Computed values

crystal; system; method; remark; (2-/0) CTL below the CBM [eV]; (2-/0) CTL above the VBM [eV]
O interstitial defect in amorphous InGaZnO₄, cooling rate = 3 K/ps; site relaxing to an O–O peroxide dimer in the 0 charge state, with two Ga neighbors at 1.93 and 1.94 Å on one end, In at 2.25 Å and Zn at 2.38 Å on the other; DD-PBE0; "a learned potential made the glass; not checked against measurements, and a related check on crystals missed; one site in one model"; 1.21; 2.29